Computed values

* α-quartz SiO2(10-10) with 7.6 vicinal silanols per nm², ordered monolayer of the silanetriol C12H28O3Si (O-H* + R-Si(OH)3 → O-Si(OH)2R* + H2O, R = dodecyl), 3.82 molecules per nm², 1 per cell: rev-vdW-DF2 (remark: this kind of calculation missed its lab check; such changes were mostly too negative; the silanes aren't cross-linked) change in work function on coating (the step in the vacuum level, with no band bending) -0.20 eV
* a-InGaZnO (In:Ga:Zn = 10:1:1), In atom (bonded to 6 O at 2.08 to 2.60 Å), no defects, quench #6: LAK on r²SCAN geometries (remark: such values missed their lab check, which had only other elements; a learned potential made the glass; the sign means little, as η is near 1) quadrupole coupling C_Q of ¹¹⁵In -197 MHz
* the reaction SiH4* → SiH3* + H* on Si-terminated tetragonal WSi2(112) precovered with 7.2 Si per nm², 1.24 nm² cell: harmonic transition-state theory on RPBE//rev-vdW-DF2 (remark: the reactant is unbound in this method, so this means little) log10 of the forward rate constant in s⁻¹ (200 °C) 2.0, log10 of the forward rate constant in s⁻¹ (300 °C) 3.6, log10 of the forward rate constant in s⁻¹ (400 °C) 4.6
* decomposition of surface-bound H2O to surface-bound OH and H on Mo(321) with 7.2 coadsorbed Cl atoms per nm², lateral cell area: 1.11 nm²: optB88-vdW//rev-vdW-DF2 (remark: the same calculation in rev-vdW-DF2 missed its lab check on clean surfaces' barriers; any barrier to entering the layer is left out) energy of the transition state relative to the gas-phase reactant -0.36 eV
* gallium(III) antimonide-I, Mn atom occupying a Ga lattice site (Mn_Ga), q = -1, 5 unpaired spins: r2SCAN distance from Mn to Sb (the 4 nearest Sb) 2.68 Å, stretching force constant between Mn and Sb (the 4 nearest Sb) 5.0 eV/Å²
* silicon vacancy (V_Si) in the vicinity of the Si(001)-Si4O5N2 interface, on the Si side, 2.1 Å from interface 1, site with 4 Si nearest neighbors, Fermi level at the Si valence band maximum, Si reservoir: r2SCAN (remark: one site in one model; a nearby site is lower; a lower state of another sort isn't counted; a broken-symmetry spin state; not checked against measurements) formation energy (charge 0) 3.62 eV
* Al2Sc (Fd-3m, #227), unsupported (111) film with a thickness of 1.96 nm, made, 17 atomic layers, Al termination top and bottom, bulk-truncated d12(Al–Sc) = 1.64 Å: PBEsol on rescaled r²SCAN geometries (remark: this method missed its lab check on elements' work functions) work function 4.36 eV
* amorphous gallium zinc oxide with an atomic Ga:Zn ratio of 2:1, mean spectrum of 8 random O atoms, quenched, defect-free, sample ID 1, 1 eV broadening applied, energy calibrant: measured ZnO peak: r²SCAN with a full core hole (remark: such values missed their lab check; a learned potential made the glass) onset of the O K-edge absorption (where the cross-section reaches 0.25 Mb) 532.80 eV, centroid of the O K-edge absorption (over 528 to 548 eV) 538.79 eV, peak energy of the O K-edge absorption (the only peak) 534.9 eV
* BN (boron nitride) (F-43m, #216), Ca atom occupying a B lattice site (Ca_B): r2SCAN (remark: this charge state isn't settled) distance from the Ca atom to its nearest neighbour, N (charge +2) 1.97 Å, displacement of the Ca atom from the lattice site (charge +2) 0.04 Å, distance from the Ca atom to its nearest neighbour, N (charge +1) 1.96 Å, displacement of the Ca atom from the lattice site (charge +1) 0.13 Å
* CNH* dissociation into NH* and C* on the Al-terminated NiAl(100) surface: harmonic transition-state theory on rev-vdW-DF2 (remark: this method missed its lab check on barriers) log10 of the forward rate constant in s⁻¹ (200 °C) 2.6, log10 of the forward rate constant in s⁻¹ (300 °C) 4.4, log10 of the forward rate constant in s⁻¹ (400 °C) 5.8, log10 of the backward rate constant in s⁻¹ (300 °C, per site at unit coverages) -2.9
* Zr-site Si in amorphous Ni50Zr50, averaged over sites: r2SCAN (remark: not checked against measurements; a learned potential made the glass; only 1 site gave a value; sites were chosen for an easy hop of the host's atom) barrier to hop into a neighbouring Zr vacancy 0.47 eV
* a parallel bilayer of GaSe in AbbA AbbA stacking, at +4% biaxial strain, sites lettered from the bottom, anions in capitals: LDA (remark: not checked against measurements) energy relative to AbbA BccB stacking 76.44 meV per unit cell, interlayer spacing between the facing atomic planes 3.817 Å
* Ru(CO)4 adsorbed on Ru/Si-terminated CsCl-type RuSi(110) precovered with 3.1 N(CH3)2 per nm², lateral cell area: 0.97 nm²: r²SCAN+rVV10//rev-vdW-DF2 (remark: the same calculation in rev-vdW-DF2 missed its lab check on clean surfaces; the surface itself rearranges) adsorption energy (negative if bound) -3.81 eV
* otherwise H-covered Ge(001)-2×1, reaction GeH3C4H9(g) → GeH2C4H9* + H* (dissociative adsorption) at the two atoms of one dimer (bare Ge and bare Ge), 2.56 nm² cell: HSE06-D3(BJ)//r²SCAN+rVV10 with a ωB97M-V cluster correction (remark: not checked against measurements) adsorption energy before reaction (negative if bound) -0.67 eV, reaction energy (from the separated reactants to the product) -2.15 eV
* ZrC (zirconium(IV) carbide) (Fm-3m, #225), Mn diffusing by the vacancy mechanism, occupying the Zr lattice site, associated with a missing Zr atom: r2SCAN Bader charge of Mn (at the transition state) 0.98 e, magnetic moment of Mn (at the transition state) 2.57 μB, relaxation volume (at the transition state) 2.5 Å³, shortest Mn-C distance (at the transition state) 1.93 Å
* CH3CH2CH2C* → CH3CH2CHC* + H* step on a θ-CuAl2(101) slab with mixed Al/Cu termination: harmonic transition-state theory on optB88-vdW//rev-vdW-DF2 (remark: the same calculation in rev-vdW-DF2 missed its lab check on barriers) log10 of the forward rate constant in s⁻¹ (200 °C) 3.6, log10 of the forward rate constant in s⁻¹ (300 °C) 5.2, log10 of the forward rate constant in s⁻¹ (400 °C) 6.4, log10 of the backward rate constant in s⁻¹ (300 °C, per site at unit coverages) 3.8
* glassy In2O3, In atom (neighbours O at 2.08, 2.17, 2.17 and 2.34 Å; H at 1.76 Å; nearest metal In at 2.99 Å; 1.76 Å from the defect) at an O vacancy with one H 2.1 Å away (charge -1; as H on metal; the missing O was bonded to 3 In; the metals nearest to the vacant site are In at 1.6 Å, In at 1.8 Å, In at 2.1 Å, In at 3.6 Å and In at 3.8 Å): r2SCAN (remark: not checked against measurements; a learned potential made the glass; it may ionize in a larger cell; metals trap two of the electrons, and in HSE06 such forms are almost never as stable as charge +1; without the cell's charged background, about 0.2 eV higher per unit of positive charge; with the core hole its sign may differ) initial-state In 1s binding-energy shift (relative to its element's mean in the defect-free film) 0.30 eV, initial-state In 1s binding-energy shift (relative to the same atom without the defect) 0.12 eV
* NH2O⁻-induced Ge–Ge cleavage of Ge(GeH3)3-GeH3 in water (cluster model for Ge), explicit solvation by 3 extra waters, 1 molar etchant, direct channel, not via an adduct: PBE0-D3(BJ)/SMD//B3LYP-D4 (remark: this method missed its lab check; no saddle was found, so a constrained structure stands in for it) Gibbs energy of the first transition state relative to the separated reactants (Ge-O forms and Ge-Ge breaks, 25 °C) 105.4 kJ/mol
* gas-phase reaction GaF2I + HI → GaFI2 + HF: PW6B95-D3(BJ)//ωB97X-D3(BJ) (remark: the same calculation in ωB97M-V missed its lab check on activation energies) activation enthalpy at 298 K (from separated reactants, singlet path) -18.4 kJ/mol
* CH3OH* dissociation to CH3O* and H* on the Ir(111) surface at a Cp precoverage of 1.9 nm⁻², lateral cell area: 1.61 nm²: rev-vdW-DF2 (remark: not checked against measurements; the layer has a lower arrangement that the search missed) reaction energy (each species adsorbed separately) -0.06 eV
* P-doped GaN (P63mc, 6.25% of N sites substituted, 2.7×10²¹ cm⁻³), neutral dopants arranged periodically, fixed undoped r2SCAN cell, without spin-orbit interaction: r2SCAN (remark: not checked against measurements; the valence band edge is ill-defined) shift on doping of the lowest level into which the valence band edge splits -0.244 eV, spectral weight of the lowest level into which the valence band edge splits 54 %, shift on doping of the second-lowest level into which the valence band edge splits 0.810 eV, spectral weight of the second-lowest level into which the valence band edge splits 38 %
* O-site vacancy in amorphous quaternary In–Ga–Zn–O, In:Ga:Zn = 5:1:3, N = 168 atoms, sample 2: HSE06 (relaxed in HSE06) (remark: a learned potential made the glass; not checked against measurements; the RPA puts such levels lower in energy) transition level below conduction band (+2/0, between each charge's most stable site) -0.54 eV
* splitting of surface-bound SiH2I2 into adsorbed SiH2I and one iodine adatom on the silicon-terminated (112) face of tetragonal MoSi2 precovered with 14.5 fluorine atoms per square nanometer, lateral cell area: 1.24 nm²: harmonic transition-state theory on r²SCAN+rVV10//rev-vdW-DF2 (remark: the same calculation in rev-vdW-DF2 missed its lab check on clean surfaces' barriers; the layer has a lower arrangement that the search missed; the surface itself rearranges; the layer rearranges into a higher form than its reference, and a lower one may exist; may include a further rebuilding of the surface; only an estimate, as no saddle converged) log10 of the reaction probability per collision from the gas (300 °C, if the layer doesn't block it) -46.6
* monoclinic zirconium oxide (P21/c, #14), interstitial F next to a Cl atom occupying an O lattice site (F_i–Cl_O), charge +1, spin 1/2, on the O site with 3 Zr at a mean 2.09 Å, about C1 symmetry, nucleus: O with 3 Zr at 2.04 to 2.14 Å, 2.57 Å from the atom with the most spin: DD-PBE0 on HSE06 geometries (remark: this charge is never the stable one) isotropic ¹⁷O hyperfine coupling a -5.66 MHz, axial ¹⁷O hyperfine coupling b (A∥ = a + 2b) -4.17 MHz, quadrupole coupling eQVzz/h of ¹⁷O -0.83 MHz, net spin on the atom (in its Voronoi cell) 0.022 electrons